amorphous InGaZnO4, Zn atom (with a share of the trapped electrons; neighbours O at 1.92, 1.96 and 2.01 Å; nearest metal In at 2.63 Å; 2.15 Å from the defect) at an O vacancy holding one H (charge -1; as H on metal; the missing O was bonded to 2 In and 1 Zn; nearest metals In at 1.9 Å, Zn at 2.2 Å, In at 2.2 Å, Ga at 3.3 Å and Ga at 3.6 Å) by HSE06 ΔSCF on r2SCAN geometries (remark: not checked against measurements; a learned potential made the glass; it may ionize in a larger cell; metals trap two of the electrons, and in HSE06 such forms are almost never as stable as charge +1; includes a lasting rearrangement of the glass; without the cell's charged background, about 0.2 eV higher per unit of positive charge) -> zinc 2p core-level binding energy minus its mean value in the film without defects -0.54 eV